According to PBE0-D3(BJ)//ωB97X-D3(BJ), the gas-phase protolysis Ir(EtCp)(CO)2 + HCOOH → Ir(HCOO)(CO)2 + EtCpH (EtCpH: 1-ethylcyclopentadiene) (remark: the same calculation in ωB97M-V missed its lab check on transition metals' reaction enthalpies) has a 298 K reaction enthalpy of 73.3 kJ mol⁻¹. According to HSE06 on r²SCAN geometries, MgZnO2 (Pmc21) with Nb on 6.25% of the Zn sites (1.3×10²¹ cm⁻³) (ordered alloy, periodic array of neutral dopants, at the undoped r2SCAN lattice, no spin-orbit coupling) (remark: not checked against measurements) has a ratio of doped to pristine band group velocity at the Fermi level, with supercell folding corrected for of 1, a band-unfolding weight on the Fermi surface of 94 %, a fraction of the band's weight on niobium at the Fermi surface of 2.7 % and a fraction of the band on the replaced host atom prior to doping, at the Fermi surface of 1.9 %. According to r²SCAN+rVV10 on rev-vdW-DF2 geometries, an ordered monolayer of the amine C6H7N (R-NH2 → RNH2*, R = phenyl) on bare rutile TiO2(110) (molecular coverage 2.61 nm⁻², 1 per periodic cell) (remark: not checked against measurements; sensitive to the slab's thickness) has a SAM formation energy per molecule vs the unfunctionalized surface and gas-phase precursor (negative if exothermic) of -1.73 eV. At the GGA-PBEsol level, B substituting for Si at the coincidence interface of Si-terminated CoSi2(111) with Ti(0001) (one solute atom per 0.86 nm², matched at 7:12 surface cells, rotated by 10.9°, Ti strained by -2.2% and -2.2%) (remark: not checked against measurements; an idealized interface, with no sites tried inside the Ti; the partner has distorted; may depend strongly on the coverage; the interface was relaxed in a higher electronic state) shows a segregation energy at the most stable site, relative to a substitutional site in bulk CoSi2 (negative = favorable segregation) of -1.55 eV.